| Crystal | System | Theory | Remark | Result |
|---|---|---|---|---|
| amorphous In-Zn oxide (In:Zn = 2:1) | defect-free, quenched sample 7 | r²SCAN ΔSCF | such values missed their lab check; a learned potential made the glass | change in the mean binding-energy difference O 1s less In 3d (relative to crystalline In2O3) -0.12 eV; change in the mean binding-energy difference O 1s less Zn 2p (relative to crystalline ZnO) -0.51 eV |
| a-InGaZnO (In:Ga:Zn = 2:1:1) | defect-free, quenched sample 8 | LAK ΔSCF on r²SCAN geometries | such values missed their lab check; a learned potential made the glass | change in the mean binding-energy difference O 1s less In 3d (relative to crystalline In2O3) 0.08 eV; change in the mean binding-energy difference O 1s less Ga 2p (relative to crystalline β-Ga2O3) -0.42 eV; change in the mean binding-energy difference O 1s less Zn 2p (relative to crystalline ZnO) -0.51 eV |
| a-InGaZnO (In:Ga:Zn = 1:4:1) | defect-free, quenched sample 4 | r²SCAN ΔSCF | such values missed their lab check; a learned potential made the glass | change in the mean binding-energy difference O 1s less In 3d (relative to crystalline In2O3) 0.23 eV; change in the mean binding-energy difference O 1s less Ga 2p (relative to crystalline β-Ga2O3) -0.22 eV; change in the mean binding-energy difference O 1s less Zn 2p (relative to crystalline ZnO) -0.28 eV |
| a-InGaO (In:Ga = 1:2) | defect-free, quenched sample 6 | r²SCAN ΔSCF | such values missed their lab check; a learned potential made the glass | change in the mean binding-energy difference O 1s less In 3d (relative to crystalline In2O3) 0.31 eV; change in the mean binding-energy difference O 1s less Ga 2p (relative to crystalline β-Ga2O3) -0.18 eV |
| a-InZnO (In:Zn = 5:1) | defect-free, quenched sample 5 | HSE06 ΔSCF on r²SCAN geometries | such values missed their lab check; a learned potential made the glass | change in the mean binding-energy difference O 1s less In 3d (relative to crystalline In2O3) -0.13 eV; change in the mean binding-energy difference O 1s less Zn 2p (relative to crystalline ZnO) -0.49 eV |